Compound, Symmetry, System, Theory, Remark, Result
Ni₅Ag, P4/mmm, -, DFT (LDA), -, density of states N(E) averaged over approximately EF ± 0.2 eV 1.571 states/eV per atom; spin polarization near the Fermi level -74.76 %; maximum atom-resolved spin moment 0.637 Bohr magnetons
NbTa₂Mo, F4̄3m, -, SCAN+rVV10, -, density of states N(E) averaged over approximately EF ± 0.2 eV 1.036 states/eV per atom; average electron speed at the Fermi level 6.125 10⁵ m/s
MnRuNiAl, F-43m, +2.25% uniaxial strain along [001], DFT-PBEsol, -, density of states N(E) averaged over approximately EF ± 0.2 eV 0.694 states/eV per atom; average electron speed at the Fermi level 1.585 10⁵ m/s; spin polarization near the Fermi level 66.86 %; maximum atom-resolved spin moment 3.111 Bohr magnetons; energy relative to the unstrained structure 3.110 meV/atom; uniaxial stress (tension positive) 3.340 GPa
W₃S₂Se₄, P3m1, lattice parameters set to Pt₃S₂Se₄ values, DFT (LDA), -, density of states N(E) averaged over approximately EF ± 0.2 eV 0.550 states/eV per atom
Rh₃Zn₂Sb, P3̄m1, +2% [112̄0] uniaxial strain, DFT (LDA), -, density of states N(E) averaged over approximately EF ± 0.2 eV 0.562 states/eV per atom
Ag₃CoAl₄, P4/mmm, -, TM, -, density of states N(E) averaged over approximately EF ± 0.2 eV 0.315 states/eV per atom; spin polarization near the Fermi level -2.33 %; maximum atom-resolved spin moment 0.726 Bohr magnetons
TaNb₂MoP₄, Pmm2, -, DFT-PBEsol, -, density of states N(E) averaged over approximately EF ± 0.2 eV 0.334 states/eV per atom; arithmetic mean of the Voigt and Reuss shear moduli 131.4 GPa; VRH Young's modulus 326.8 GPa; Poisson's ratio (Voigt–Reuss–Hill average) 0.243; aggregate compressional wave velocity VP 6.950 km/s; transverse acoustic velocity vT in polycrystalline form 4.048 km/s
CaSn₂, Fd3̄m, -, AM05, doubtful, density of states N(E) averaged over approximately EF ± 0.2 eV 0.242 states/eV per atom